First-principles data

Compound, Symmetry, Theory, Remark, Result
RhAl, Pm3̄m, PBEsol + non-self-consistent spin-orbit coupling on rescaled r2SCAN geometries, not checked against measurements, bulk ballistic conductance per area at 300 K (along [001]) 0.478 ×10¹⁵ S/m²
ZrN, Fm3̄m, r2SCAN meta-GGA, not checked against measurements, bulk ballistic conductance per area at 300 K (along [011]) 1.13 ×10¹⁵ S/m²
MoSi₂, I4/mmm, PBEsol + non-self-consistent spin-orbit coupling on rescaled r2SCAN geometries, not checked against measurements, bulk ballistic conductance per area at 300 K (along [010]) 0.117 ×10¹⁵ S/m²
Mo3Si, Pm-3n, RPBE on rescaled r2SCAN geometries, not checked against measurements, bulk ballistic conductance per area at 300 K (along [001]) 0.804 ×10¹⁵ S/m²
CoAl, Pm-3m, RPBE on rescaled PBEsol geometries, not checked against measurements, bulk ballistic conductance per area at 300 K (along [1-10]) 0.419 ×10¹⁵ S/m²
Ru, P6₃/mmc, PBEsol + non-self-consistent spin-orbit coupling on rescaled r2SCAN geometries, not checked against measurements, bulk ballistic conductance per area at 300 K (along [1-100]) 1.41 ×10¹⁵ S/m²
RhSi, Pnma, r2SCAN meta-GGA, not checked against measurements, bulk ballistic conductance per area at 300 K (along [100]) 0.117 ×10¹⁵ S/m²
CuAl2, I4/mcm, PBEsol on rescaled r2SCAN geometries, not checked against measurements, bulk ballistic conductance per area at 300 K (along [100]) 0.954 ×10¹⁵ S/m²